rev-vdW-DF2 predicts that the band of the Mo-O stretch of O bonded to Mo (the higher in wavenumber of 2 such; one mode per cell) at the reacting site after the step S-H* + MoO2Cl2 → S-MoO2Cl* + HCl on zinc-blende ZnS(110) slab bearing two intact H2S, one SH and one H for every three surface Zn atoms (supercell cross-section 1.2 nm²) (remark: the product may have lower forms) has a harmonic wavenumber of 974 cm-1.
LAK on r2SCAN geometries predicts that an O atom (bonded to 4 Zn; 3.41 Å from the defect) at an O vacancy (charge 0; the missing O was bonded to 1 In and 2 Zn; nearest metals Zn at 1.6 Å, Zn at 1.7 Å, In at 1.8 Å, Zn at 2.8 Å and In at 3.0 Å) in amorphous In-Ga-Zn oxide (In:Ga:Zn = 1:1:4) (remark: such values missed their lab check; a learned potential made the glass) has a quadrupole coupling C_Q of ¹⁷O of 1.81 MHz.
rev-vdW-DF2//r2SCAN+rVV10 predicts that PH3 adsorbate on Si–H-functionalized α-cristobalite SiO2(101) (Si–H: 4.9 nm⁻²) (adsorbed as the whole molecule, 0.61 per square nanometre) (remark: not checked against measurements) has an adsorption energy (negative if bound) of -0.16 eV.
PBEsol gives the band of the Al-O stretch of O bonded to two Al and Hf (mixed with the Hf-O stretch of O bonded to two Al and Hf; one mode per cell) at the reacting site before the step O-H* + O-Hf(OH)3* → (O)2Hf(OH)2* + H2O (earlier: HfCl4 binds at O-H and loses Cl as HCl, then H2O replaces the grafted group's Cl with OH, releasing HCl (three times)) on hydroxyl-covered (0001) face of alpha-Al2O3 with 15.3 bridged OH groups/nm² (supercell cross-section 1.4 nm²) a mean length of the stretching bonds of 1.809 Å.
PBEsol ΔSCF on r2SCAN+rVV10 geometries predicts that an N atom (bonded to H, N and C; donating an H bond to O) of intact adsorbed benzotriazole on clean (101)-oriented anatase-type TiO2 surface (adsorbed at a surface density of 0.86 × 10¹⁴ per cm²) (remark: its lab check passed, but had no case like this) has a core-level N 1s binding energy (from the vacuum level of the adsorbate-free surface, calibrated to one measured line) of 406.24 eV.
harmonic transition-state theory on r2SCAN+rVV10//rev-vdW-DF2 gives N2H4(a) → NH2NH(a) + H(a) on the Pt(111) facet (remark: the same calculation in rev-vdW-DF2 missed its lab check on barriers) a log10 of the forward rate constant in s⁻¹ (200 °C) of 5.5, a log10 of the forward rate constant in s⁻¹ (300 °C) of 6.6, a log10 of the forward rate constant in s⁻¹ (400 °C) of 7.4, a log10 of the backward rate constant in s⁻¹ (300 °C, per site at unit coverages) of 4.4 and a log10 of the reaction probability per collision from the gas (300 °C) of 0.0.
LAK on r2SCAN geometries gives a Zn atom (bonded to 4 O; 3.03 Å from the defect) at an O vacancy with one H 2.9 Å away (charge -1; as H on metal; the missing O was bonded to 2 In, 1 Ga and 1 Zn; the metals nearest to the vacant site are Ga at 1.6 Å, In at 1.9 Å, Zn at 2.3 Å, In at 2.3 Å and Zn at 3.0 Å) in amorphous multicomponent oxide with In, Ga and Zn cations in a mole ratio of 2:1:1 (remark: such values missed their lab check; a learned potential made the glass; it may ionize in a larger cell; metals trap two of the electrons, and in HSE06 such forms are almost never as stable as charge +1) a quadrupole coupling C_Q of ⁶⁷Zn of 22.5 MHz.
HSE06 predicts that Sc on Hf's site in free-standing monolayer 1T-HfS2 (remark: depends on the cell's size; a lower bound, as the guest's own compounds aren't counted; not checked against measurements) has a formation energy when neutral (Hf-rich, with Sc from hcp Sc) of 1.04 eV and a formation energy when neutral (S-rich, with Sc from hcp Sc) of -4.27 eV.
HSE06 ΔSCF on r2SCAN geometries predicts that an O atom (neighbours Ga at 1.80 Å (which has 4 O), In at 2.09 Å (5 O), In at 2.15 Å (5 O); 3.24 Å from the defect) at an O vacancy (charge +2; the missing O was bonded to 2 Ga and 1 Zn; nearest metals Ga at 1.7 Å, Ga at 2.3 Å, Zn at 2.5 Å, Ga at 3.4 Å and Zn at 3.7 Å) in amorphous multicomponent oxide with In, Ga and Zn cations in a mole ratio of 2:3:1 (remark: not checked against measurements; a learned potential made the glass; includes a lasting rearrangement of the glass; without the cell's charged background, about 0.2 eV higher per unit of positive charge) has a core-level O 1s binding-energy shift (relative to its element's mean in the defect-free film) of 0.12 eV.
r2SCAN+rVV10 predicts that the reaction GaCH3(g) + H* → GaH(CH3)* (insertion in a surface bond) at a surface N atom on H-covered AlN(000-1) (H on three top atoms in four, 1.00 nm² cell) has a Ga-N distance at the transition state (a bond that the reaction forms) of 3.12 Å, a Ga-H distance at the transition state (a bond that the reaction forms) of 1.75 Å, a N-H distance at the transition state (a bond that the reaction breaks) of 1.59 Å and a lower bound on the transition state's imaginary frequency of 1015 cm-1.
r²SCAN predicts that an As dopant on a Zr site in m-ZrO2 (total magnetic moment 1 μB for q = 0 and 0 μB for q = -1) (remark: one charge is never the lowest (negative U); the host also self-traps holes; such barriers missed their lab check, and real ones can be far lower) has a Marcus capture barrier (hole capture at charge -1) of 0.02 eV.
r2SCAN+rVV10 gives the band of the skeletal bend at CH bonded to two C and Ir (mixed with the symmetric Ir-C stretch of CH bonded to two C and Ir; the 4th highest in wavenumber of 4 such; 2 modes per cell) at the reacting site after the step RuCp2 → Ru(C5H5)* + C5H5* on Ir(111) (clean) (supercell cross-section 1.0 nm²) (remark: such values missed their lab check in r2SCAN+rVV10; the product may have lower forms) a harmonic wavenumber of the band's lowest mode of 414 cm-1 and a harmonic wavenumber of the band's highest mode of 436 cm-1.
HISS predicts that a Ru dopant on a Si site in 4H-SiC (Si_h site, net magnetic moment 1 μB when the charge is +1 and 0 μB when it is 0) (remark: such barriers missed their lab check, and real ones can be far lower) has a classical capture barrier from the configuration-coordinate curves (hole capture at charge 0) of 0.41 eV and a Marcus capture barrier (hole capture at charge 0) of 0.38 eV.
rev-vdW-DF2 predicts that the band of the bend of OH bonded to Ga and In (the highest in wavenumber of 5 such; one mode per cell) at the reacting site after the step O-SiH2(NEt2)* + H2O → O-SiH2(OH)* + HNEt2 (earlier: SiH2(NEt2)2 binds at O-H and loses NEt2 as HNEt2) on amorphous InGaZnO4 surface with 6.9 OH groups per nm² (supercell cross-section 1.2 nm²) (remark: not checked against measurements; one small patch, and a learned potential made the glass; the product may have lower forms) has an infrared intensity (per cell, field normal to the surface) of 4.8 km/mol.
PBE0-D3(BJ)/SMD//B3LYP-D4 with no outer waters gives the aqueous equilibrium [Ce(H2O)8]³⁺ + C2H4NO2⁻ ⇌ [Ce(C2H4NO2)(H2O)6]²⁺ + 2 H2O (ligand, in any protonation state: acetohydroxamate) (remark: the same calculation in ωB97M-V/SMD missed its lab check; the method's mean absolute error on like measurements is 10.0 log units) a log10 of the binding constant at 25 °C of 15.4.
r²SCAN gives an Al dopant on a Hf site neighboring a Si dopant on a Hf site in ordered Hf0.5Zr0.5O2 (Pc) (polar orthorhombic phase, Hf and Zr in alternate (001) planes, charge -1, C1 symmetry, local vibrational mode: the highest of 3) (remark: its lab check passed, but had no case like this) an isotope shift of the harmonic wavenumber (³⁰Si in place of ²⁸Si at the defect's Si) of -10.9 cm-1 and an isotope shift of the harmonic wavenumber (¹⁸O in place of ¹⁶O at an O 1.64 Å from the defect's Si) of -11.3 cm-1.
LAK on r2SCAN geometries gives an H atom (neighbours In at 1.76 Å (which has 4 O); nearest O at 2.58 and 2.61 Å) at interstitial H (charge -1; as H on metal; nearest metals In at 1.8 Å, Ga at 2.5 Å, Ga at 2.7 Å, Ga at 2.9 Å and Ga at 3.0 Å) in amorphous In-Ga-O with In:Ga = 1:5 (remark: such values missed their lab check, which had only other elements; a learned potential made the glass; usually not the lowest form at this charge) a quadrupole coupling C_Q of ²H of 0.053 MHz and a field-gradient asymmetry η of 0.12.
r2SCAN ΔSCF gives an As dopant on a Ge site neighboring a Si dopant on a Ge site in rutile GeO2 (P42/mnm) (charge -1, atom: Si with 6 O at 1.74 to 1.87 Å, part of the defect) (remark: such values missed their lab check; the frozen core may make Si's shifts 10 to 20% too large) a core-level Si 2p binding-energy shift (relative to Si on Ge's site at charge 0) of -0.60 eV, an initial-state part of the Si 2p shift (relative to Si on Ge's site at charge 0) of -0.58 eV and a final-state (screening) part of the Si 2p shift (relative to Si on Ge's site at charge 0) of -0.02 eV.
r2SCAN+rVV10//rev-vdW-DF2 predicts that the reaction MoI2* → MoI* + I* on Si-terminated Mo5Si3(110) (remark: the same calculation in rev-vdW-DF2 missed its lab check; the barrier may be too low, as DFT didn't follow the whole path) has an activation barrier from the adsorbed reactant of 1.58 eV.
PBEsol ΔSCF on r2SCAN+rVV10 geometries gives a C atom (in CH3; bonded to 3 H, and to 3 Cu of the surface) of reacted CdMe2 (split into CH3Cd (on Cu) and CH3 (on Cu)) on Cu(111) (clean surface) (adsorbed at a surface density of 1.14 × 10¹⁴ per cm²) (remark: its lab check passed, but had no case like this; other products may be lower) a core-level C 1s binding energy (from the Fermi level, calibrated to one measured line) of 283.74 eV.
HSE06-D3(BJ) on r2SCAN+rVV10 geometries gives a parallel bilayer of H-WTe2 on ZrS2 in AbC CaC stacking (bottom-up stacking notation, uppercase anions, strained into a commensurate 1×1 cell) (remark: not checked against measurements; rough, as the gap is nearly or fully closed; sensitive to the layer spacing, which this method didn't relax) an energy relative to AbC AbA stacking of 147.48 meV per unit cell.
optB88-vdW//rev-vdW-DF2 predicts that CH3CC adsorbed on Al/Ni-terminated NiAl(110) precovered with 5.3 Al(CH3) per nm² (0.94 nm² cell) (remark: the same calculation in rev-vdW-DF2 missed its lab check on clean surfaces) has a formation energy (against CH4(g) and H2(g)) of 3.68 eV and a change in adsorption energy from the clean surface (positive if weaker) of 0.17 eV.
harmonic transition-state theory on optB88-vdW//rev-vdW-DF2 predicts that the reaction SiH3Cl* → SiH2Cl* + H* on Si-terminated PtSi(011) (axes b < a < c) precovered with 4.4 PF3 per nm² (1.58 nm² cell) (remark: the same calculation in rev-vdW-DF2 missed its lab check on clean surfaces' barriers; the layer rearranges into a lower form than its reference; the layer has a lower arrangement that the search missed; counts from the reactant's rearranged layer; the search may have missed a lower arrangement of the layer) has a log10 of the forward rate constant in s⁻¹ (200 °C) of 9.8, a log10 of the forward rate constant in s⁻¹ (300 °C) of 10.0 and a log10 of the forward rate constant in s⁻¹ (400 °C) of 10.2.
HSE06 gives an O vacancy with added N near the interface of amorphous HfO2 on amorphous InGa3Zn2O8 (0.2 Å into the amorphous HfO2 from interface 1) (remark: one site in one model; the glass itself may hold the carrier; includes a wider rearrangement of the stack; this method missed its lab check) a transition level above valence band of amorphous InGa3Zn2O8 (+5/+4) of 1.96 eV and a transition level above valence band of amorphous InGa3Zn2O8 (+4/+3) of 2.47 eV.